Computed values

Cs4RhO4 (C2/m) was studied in vdW-DF-cx, where its magnetization M equals 0.33 Bohr magnetons per atom.
A (001)-cut slab of HfTaSi (around 7 Å in thickness, indices relative to the ordered structure's axes) was studied in HSE06, where its calculated energy band gap equals 0.00 eV.
Sb substituting for S (site 3 of 8) in Mg2HgZn5S8 (P3m1) (1 in 24) was studied in B1WC, where its calculated largest Eg near the Fermi energy equals 1.330 eV and its calculated HOMO-LUMO energy gap ΔEHL equals 0.000 eV.
Within PET-OMAD-S (machine-learned potential), a v_{Te}⁰ center (site 1 of 5) in Cd4ZnTe5 (Cm) (pure-element reservoirs, 30-atom supercell) is found to have a defect formation energy of 2.53 eV.
A v_{Se}⁰ center (next to 1 Pb and 5 Sn) in PbSn4Se5 (C2/m) (pure-element reservoirs, 30-atom supercell) was studied in LDA (remark: doubtful: it includes the strain energy of another functional's geometry), where its defect formation energy equals 2.50 eV.
A v_{As}⁰ center (site 1 of 4) in In5Al3As4Sb4 (R3m) (pure-element reservoirs, 48-atom supercell) was studied in r2SCAN, where its defect formation energy equals 3.54 eV.
LaTl2P2S7 (C2/m) was studied in HSE06, where its calculated largest Eg near the Fermi energy equals 3.138 eV and its calculated HOMO-LUMO energy gap ΔEHL equals 3.138 eV.
Within HSE06, an As_{P}⁰ center (site 2 of 2) in Ga4PAs3 (Pm) (pure-element reservoirs, 32-atom supercell) (remark: doubtful: it includes the strain energy of another functional's geometry) is found to have a defect formation energy of 0.11 eV.
Within v2-sregTM, DyVO4 (I41/amd) is found to have a largest local magnetic moment (spin contribution) of 4.887 Bohr magnetons. When it is measured, the ordered moment is 9 μB (for Dy, 1.85 K).
Sr2Ag3InBi4 (C222) was studied in PBEsol, where its a equals 6.979 Å, its unit-cell edge length b equals 6.996 Å and its c-axis length equals 11.85 Å.
Within PBEsol, the (110) surface plane of RuNi4 (I4/m) (7.9 Å thin film) is found to have an electronic density of states near the Fermi level (within about 0.2 eV) of 1.775 states/eV per atom.
A neutral Ni vacancy in Ir3Ni (P4/mmm) (32-atom cell) was studied in HSE06, where its electronic density of states near the Fermi level (within about 0.4 eV) equals 0.673 states/eV per atom.
Within optB88-vdW+U, Li2CuAgO4 (Pmm2) is found to have an electronic density of states near the Fermi level (within about 0.4 eV) of 0.405 states/eV per atom.
Sn4GeSe10 (P-3m1) was studied in rVV10, where its electronic density of states near the Fermi level (within about 0.4 eV) equals 0.271 states/eV per atom.
O substituting for B (site 1 of 3) in YB4 (P4/mbm) (1 in 32) was studied in LDA, where its electronic density of states near the Fermi level (within about 0.4 eV) equals 0.157 states/eV per atom.
A v_{Si}⁰ center (site 3 of 3) in Ti3Nb3Si4 (Amm2) (30-site supercell) was studied in r2SCAN, where its electronic density of states near the Fermi level (within about 0.4 eV) equals 0.534 states/eV per atom.
The (100) surface plane of TaNb2Ge2 (P4/mbm) (10.2 Å thin film) was studied in r²SCAN+SOC, where its electronic density of states near the Fermi level (within about 0.2 eV) equals 0.513 states/eV per atom.
Be17Ta2 (R-3m) was studied in SCAN, where its electronic density of states near the Fermi level (within about 0.4 eV) equals 0.169 states/eV per atom.
Ir2B3 (P63/mmc) was studied in vdW-DF2 (remark: doubtful: it includes the strain energy of another functional's geometry), where its E_form equals 0.05 eV atom⁻¹.
Within HSE06, the (010) surface plane of Mg2Cd2HgS5 (Cm) (6.1 Å thin film) is found to have a calculated Eg^dir of 3.053 eV.
A (11-20)-cut slab of Co2NiSi3 (slab thickness ca. 8 Å, Miller indices {110} referred to the underlying cubic lattice) was studied in r²SCAN-L, where its electronic density of states near the Fermi level (within about 0.2 eV) equals 0.674 states/eV per atom.
Within HSE06, a v_{Ga}⁰ center (site 4 of 8) in Ga8P2As3Sb3 (Pm) (pure-element reservoirs, 32-atom supercell) (remark: doubtful: it includes the strain energy of another functional's geometry) is found to have a defect formation energy of 3.44 eV.
Within PBEsol, a H_{i}⁰ center in MgFePO5 (P1) (32-site supercell) (remark: doubtful: it relaxed to a cell whose proportions differ from the given one's by over 8%) is found to have a net μ_spin per cell of 0.134 Bohr magnetons and a largest local magnetic moment (spin contribution) of 3.449 Bohr magnetons.
Within HSE06, a La_{Sr} center in Sr2ScSbO6 (I4/m) (1/8 substitution) is found to have a calculated largest Eg near the Fermi energy of 5.269 eV and a calculated HOMO-LUMO energy gap ΔEHL of 0.000 eV.
Fe3Co2Pd (P4/mmm) was studied in rMS-RPBEl, where its calculated energy band gap equals 0.00 eV.
YSbS3 (P21/m) was studied in HSE06, where its calculated energy band gap equals 1.39 eV.
The (11-20) surface plane of MgYCuP2 (P3m1) (16.0 Å thin film) was studied in rMS-RPBEl, where its ionisation energy equals 3.67 eV.
Within r2SCAN, SrIrCoB2 (I-4m2) is found to have a volume per atom of 15.1 Å^3/atom.
Within HSE06, the (110) surface plane of Bi2Pd (Fm-3m) (7.2 Å thin film) is found to have an E_vac − EF of 4.26 eV.
Within GAM, the (010) surface plane of RbCaBrI2 (P21/m) (9.2 Å thin film) is found to have an EA of 2.36 eV.
Within MS2, a neutral C vacancy (site 1 of 3) in Nb6C5N (P-31m) (36-atom cell) is found to have an electronic density of states near the Fermi level (within about 0.4 eV) of 0.432 states/eV per atom.
A neutral Cu interstitial in BaRuPtO6 (P312) (27-atom cell) was studied in HSE06, where its net μ_spin per cell equals 9 Bohr magnetons and its largest local magnetic moment (spin contribution) equals 1.710 Bohr magnetons.